DFT results

Formula; Case; Theory; Remark; Bader atomic charge of the reacting hafnium atom in the transition-state structure [e]; Bader atomic charge of the reacting oxygen atom in the transition-state structure [e]; Bader atomic charge of the reacting chlorine atom in the transition-state structure [e]; Bader atomic charge of the reacting hydrogen atom in the transition-state structure [e]
amorphous HfO2 with 6.7 F per nm²; etch step *HfF4 + HCl(g) → *HfF4-Cl + H (on 1 O) (HCl splitting its H-Cl bond), at a site where one Hf atom starts bonded to O at 1.96, O at 2.03, O at 2.03, F at 2.16, F at 2.18, F at 2.25, F at 2.43 Å, 1.19 nm² cell; r²SCAN+rVV10; "one patch of a glass that a learned potential made; one site of one small amorphous model; the saddle covers only a later part of the step; the saddle may be that of another motion; the surface is metastable, as it has a lower form"; 2.78; -1.35; -0.69; 0.62